DFT results

Compound, Case, Theory, Remark, Result
gas-phase reaction TiF(OMe)3 → Ti(OMe)3 + F, -, CCSD(T)//PBE0-D3(BJ), -, bond dissociation enthalpy at 298 K 564.6 kJ/mol
the gas-phase reaction TaCl(NMe2)4 → Ta(NMe2)4 + Cl, -, ωB97M-V//PBE0-D3(BJ), -, bond dissociation enthalpy at 298 K 414.2 kJ/mol; reaction Gibbs free energy at 298 K and 1 bar 373 kJ/mol; reaction Gibbs free energy at 500 K and 1 bar 346 kJ/mol; reaction Gibbs free energy at 700 K and 1 bar 319 kJ/mol
the gas-phase reaction Mo(NtBu)2(OH)2 → Mo(NtBu)2(OH) + OH, -, r2SCAN-D4//PBE0-D3(BJ), not checked against measurements, bond dissociation enthalpy at 298 K 431.8 kJ/mol
the gas-phase reaction LuBr3 → LuBr2 + Br, -, ωB97M(2)//PBE0-D3(BJ), not checked against measurements, bond dissociation enthalpy at 298 K 432.0 kJ/mol
gas-phase reaction YCp3(SMe2) → YCp3 + Me2S, -, ωB97M(2)//PBE0-D3(BJ), not checked against measurements, bond dissociation enthalpy at 298 K 66.7 kJ/mol
the gas-phase reaction GeH2(AsH3) → GeH2 + AsH3, -, CCSD(T)//PBE0-D3(BJ), not checked against measurements, bond dissociation enthalpy at 298 K 63.8 kJ/mol
gas-phase reaction ReEt(CO)5 → Re(CO)5 + Et, -, ωB97M-V//PBE0-D3(BJ), -, bond dissociation enthalpy at 298 K 220.1 kJ/mol; reaction Gibbs free energy at 298 K and 1 bar 167 kJ/mol; reaction Gibbs free energy at 500 K and 1 bar 130 kJ/mol; reaction Gibbs free energy at 700 K and 1 bar 93 kJ/mol
the gas-phase reaction GaMe2(OPh) → GaMe2 + OPh, -, ωB97M(2)//PBE0-D3(BJ), not checked against measurements, bond dissociation enthalpy at 298 K 349.1 kJ/mol
the gas-phase reaction Ca(iPr-fmd)2 → Ca(iPr-fmd) + iPr-fmd, "iPr-fmd: N,N'-diisopropylformamidinato", r2SCAN-D4//PBE0-D3(BJ), not checked against measurements, bond dissociation enthalpy at 298 K 422.3 kJ/mol
gas-phase reaction Co(dmamp)2 → Co(dmamp) + dmamp, dmamp: 1-dimethylamino-2-methyl-2-propoxo, r2SCAN-D4//PBE0-D3(BJ), not checked against measurements, bond dissociation enthalpy at 298 K 464.7 kJ/mol
gas-phase reaction ReO3Me → ReO2Me + O, -, PBE0-D3(BJ), not checked against measurements; a ground state's spin is unsure, bond dissociation enthalpy at 298 K 633.2 kJ/mol; ΔS of reaction at T = 298 K and p = 1 bar 155 J/(mol K)
the gas-phase reaction GeCl3(OCH2CF3) → GeCl3 + OCH2CF3, -, PBE0-D3(BJ), not checked against measurements, bond dissociation enthalpy at 298 K 331.6 kJ/mol; ΔS of reaction at T = 298 K and p = 1 bar 193 J/(mol K)